Calculated properties

When Si_N in Zr₂ON₂ in C2/m, No. 12 is calculated with r2SCAN, the width of the defect's emission band at half its height, at 300 K is 0.38 eV and the defect's Huang-Rhys factor is 6.0.